Calculated properties

MACE-MPA-0 (machine-learned potential) predicts that Cs2SrMnI5Br [I4mm, tetragonal] (remark: doubtful: the cell and its end members may not have kept one structure) has an enthalpy of mixing ΔH_mix from the Fm-3m end members Cs2SrMnBr6 and Cs2SrMnI6 of -0.063 meV atom⁻¹.